Simulation summary

Ba3SnN in Pm-3m, substitutional Ga impurity at the Sn site, 1 in 8
functional: v2-sregTM
density of states within about 0.4 eV of the Fermi level: 1.184 states/eV per atom

Ca3LaPt2Si2 in Pm
functional: PBEsol
bulk modulus: 59 GPa

SrO (10-11) in P63/mmc, 6.0 Å film
functional: rigid-ion Morse (force field)
surface energy: 0.84 J/m²

CaMgAgGaSe4 in I-4
functional: HSE06
mean electron effective mass: 0.20 electron masses

Ru2Rh2Co in Immm
functional: PBEsol
volume: 12.8 Å³ per atom

Ti4MoCo3 (110) in P4/mmm, 4.3 Å film
functional: HSE06
remark: doubtful: it includes the strain energy of another functional's geometry
surface energy: 2.16 J/m²

CuAu-type NbIr, substitutional Ta impurity at the Ir site, 1 in 16
functional: HSE03
density of states within about 0.4 eV of the Fermi level: 0.575 states/eV per atom

BaAu in Pnma, substitutional Zn impurity at the Au site, 1 in 16
functional: r2SCAN
density of states within about 0.4 eV of the Fermi level: 0.662 states/eV per atom

tetragonal spinel GeCu2O4, substitutional Nb impurity at the Cu site, 1 in 8
functional: PBEsol
remark: doubtful: it relaxed to a cell whose proportions differ from the given one's by over 8%
net spin moment of the cell: 0.355 μB
largest spin moment on one atom: 0.555 μB

AgCdInSe3 (010) in Cm, 10.7 Å film
functional: PBEsol+D3
ionization potential: 5.51 eV

cubic Laves phase PuIr2, substitutional Ca impurity at the Pu site, 1 in 8
functional: r2SCAN
density of states within about 0.4 eV of the Fermi level: 1.315 states/eV per atom
spin polarisation near the Fermi level: 62.65 %
net spin moment of the cell: 33.26 μB
largest spin moment on one atom: 4.862 μB

Ca2Pd4SnSi3 in P-4m2, substitutional In impurity at the Sn site, 1 in 4
functional: r2SCAN
substitution energy: -0.04 eV

NbVMo2B4 in Amm2
functional: HSE06
density of states within about 0.2 eV of the Fermi level: 0.353 states/eV per atom

Y6SiS5 in C2/m, Se substituting for S (site 2 of 3), 5% Se
functional: HSE06
density of states within about 0.4 eV of the Fermi level: 0.329 states/eV per atom

CaTiP2O8 in C2/m, neutral missing P atom, 36-atom cell, from the pure elements
functional: PBEsol
formation energy: 10.41 eV

ZnAlGaSiAs4 in I-4
functional: rSCAN
volume: 22.2 Å³ per atom